Computed values

HSE06 hybrid DFT gives the point defect P(S) in kesterite copper zinc tin sulphide (on 1 of 16 sublattice sites) a ΔE_sub of 1.81 eV.

r2SCAN meta-GGA gives the neutral point defect Va(N) (site 4 of 4) in Ga2 N7 Sc5 (C2/m, no. 12) (42-atom host supercell) an average outward breathing displacement of the defect's nearest neighbours of 0.061 Å and a largest host-atom relaxation distance of 0.098 Å.

r2SCAN+D3(BJ)-ATM+SOC predicts that a neutral N vacancy (site 4 of 4) in Zr4VCN4 (P1) (30-atom cell) has a density of electronic states g(E) within roughly 0.4 eV on either side of the Fermi level of 0.408 states/eV per atom.

PET-OMat-S (machine-learned potential) predicts that Cl6 Na1 Tl2 Y1 (R-3, no. 148) has a ΔE_f of -1.89 eV per atom.

HSE06 hybrid DFT gives the (0001) hcp elemental tin surface (t_film = 10.7 Å) a density of electronic states g(E) within roughly 0.2 eV on either side of the Fermi level of 0.494 states/eV per atom.

r2SCAN+SOC gives the (001) N3 Sr2 Ta1 surface (C2/c, no. 15) (t_film = 18.7 Å) an E_vac − E_CBM of 1.85 eV.

r2SCAN meta-GGA predicts that Co4 Ga1 In2 Ru1 (I4mm, no. 107) has a magnetic moment per atom of 0.73 μB/atom.

mBEEF predicts that the (11-20) Ca2 N2 Sr1 surface (P-3m1, no. 164) (t_film = 9.8 Å) has an IP of 3.00 eV.